DFT results

When AgInO(SeO4) in C2/c is calculated with r²SCAN, the mean electron effective mass is 0.35 m_e.
When Ce2LaCs3Te6 in C2/m is calculated with r2SCAN+rVV10, the mean electron effective mass is 24.00 m_e.
We ran r²SCAN on Ga7InN8 in Cm and found that its mean electron effective mass is 0.17 m_e.
We ran r²SCAN on ScCu5S4 in Immm and found that its mean electron effective mass is 0.83 m_e.
We ran r²SCAN on Ru2ZnBa3O9 in P-3m1 and found that its mean electron effective mass is 3.00 m_e.
We ran r2SCAN+rVV10 on SrLaAgSe3 in Pnma and found that its mean electron effective mass is 0.88 m_e.
When C6H15Cu6NS5 in P-1 is calculated with r2SCAN+rVV10, the mean electron effective mass is 0.76 m_e.
When PaCo2Tl3O6 in C2/m is calculated with r2SCAN+U, the mean electron effective mass is 0.49 m_e.